According to r2SCAN meta-GGA, antipolar orthorhombic (Pbca) HfO2 with Be on 3.12% of the cation sites and compensating vacancies on 1.56% of the O sites (clamped to the polar phase's (111) plane at +2% biaxial strain, in its own lowest orientation, one quasi-random Hf31BeO63 cell) (remark: not checked against measurements) has an energy relative to the polar o-phase (Pca2_1) film of 11.1 meV per formula unit.

At the HSE06 on r2SCAN+rVV10 geometries level, La-doped orthorhombic Pbcn HfO$_2$ with 6.25% of cation sites doped and charge-compensating O vacancies on 1.56% of O sites (lattice-matched to the polar phase's (001) plane under -2% biaxial strain, own minimum-energy orientation, cation disorder from a single Hf$_{30}$La$_2$O$_{63}$ SQS) (remark: not checked against measurements) shows an energy relative to the polar o-phase (Pca2_1) film of -21.0 meV per formula unit.

At the DFT-LDA level, tetragonal P42/nmc HfO$_2$ with Nd substituting 6.25% of the cation sites and charge-compensating vacancies on 1.56% of the O sites (lattice-matched to the polar phase's (001) plane under 0% biaxial strain, own minimum-energy orientation, cation disorder from a single Hf$_{30}$Nd$_2$O$_{63}$ SQS) (remark: the same calculation in r2SCAN+rVV10 missed its lab check; the tetragonal cell is distorted, and is tetragonal only on average) shows an energy relative to the polar o-phase (Pca2_1) film of 53.1 meV per formula unit.

According to r2SCAN meta-GGA, antipolar orthorhombic (Pbca) Hf0.5Zr0.5O2 with Gd on 12.5% of the cation sites and compensating vacancies on 3.12% of the O sites (clamped to the polar phase's (001) plane at -2% biaxial strain, in its own lowest orientation, one quasi-random Hf14Zr14Gd4O62 cell) (remark: not checked against measurements) has an energy relative to the polar o-phase (Pca2_1) film of -29.0 meV per formula unit.

At the HSE06 on r2SCAN+rVV10 geometries level, tetragonal (P42/nmc) ZrO2 with Sn on 6.25% of the cation sites (clamped to the polar phase's (111) plane at -2% biaxial strain, in its own lowest orientation, one quasi-random Zr30Sn2O64 cell) (remark: the same calculation in r2SCAN+rVV10 missed its lab check) shows an energy relative to the polar o-phase (Pca2_1) film of 3.1 meV per formula unit.

According to HSE06 on r2SCAN+rVV10 geometries, monoclinic (P21/c) ZrO2 (clamped to the polar phase's (101) plane at -2% biaxial strain, in its own lowest orientation) (remark: not checked against measurements; the monoclinic phase is strongly distorted) has an energy relative to the polar o-phase (Pca2_1) film of 0.0 meV per formula unit.

According to DFT-LDA, polar orthorhombic (Pca21) Hf0.5Zr0.5O2 with La on 12.5% of the cation sites and compensating vacancies on 3.12% of the O sites (clamped to the polar phase's (001) plane at 0% biaxial strain, in its own lowest orientation, one quasi-random Hf14Zr14La4O62 cell) (remark: not checked against measurements) has an energy relative to the polar o-phase (Pca2_1) film of 0.0 meV per formula unit.

According to DFT (PBEsol), polar orthorhombic (Pca21) ZrO$_2$ with Er on 6.25% of the cation sites and compensating vacancies on 1.56% of the O sites (lattice-matched to the polar phase's (001) plane under -2% biaxial strain, own minimum-energy orientation, cation disorder from a single Zr$_{30}$Er$_2$O$_{63}$ SQS) (remark: not checked against measurements) has an energy relative to the polar o-phase (Pca2_1) film of -23.6 meV per formula unit.